underdense amorphous InGaZnO4 of density 5.53 g/cm³, Ga atom (bonded to 5 O; 3.52 Å from the defect) at an O vacancy holding two H (charge 0; as two H on metals; the missing O was bonded to 1 Ga and 2 Zn; nearest metals Zn at 1.7 Å, Ga at 2.2 Å, Zn at 2.6 Å, Zn at 3.3 Å and Ga at 3.7 Å); LAK on r²SCAN geometries (remark: such values missed their lab check; a learned potential made the glass; includes a lasting rearrangement of the glass); ⁷¹Ga quadrupolar coupling constant C_Q: 16.1 MHz